Computed values

- PtSc2 (No. 62): DFT (r2SCAN) unscreened plasma energy of free electrons 2.19 eV, least unscreened plasma energy over polarisations 1.64 eV, lowest plasmon 13.26 eV, plasmonic quality −ε1/ε2 at 633 nm 0.01, sunlight absorbed by an opaque piece 49 %, daylight through a 10 nm film 31 %
- BaFeO4 (No. 62): r2SCAN+U gap slope with pressure -13.3 meV/GPa, theoretical gap slope with log volume 0.74 eV, theoretical least direct gap slope with log volume 0.63 eV, log moment slope with log volume 0.10, hydrostatic bulk modulus 55.5 GPa
- Sr5Ca3Mn7FeO24 (Cm): r2SCAN+U magnetisation 0.19 T, spin polarisation at Fermi level 52 %
- Cu3FePd12 (No. 123): r2SCAN + SOC magnetic anisotropy constant -0.30 MJ/m³, magnetic anisotropy energy -0.43 meV per magnetic atom, spin magnetisation 0.26 T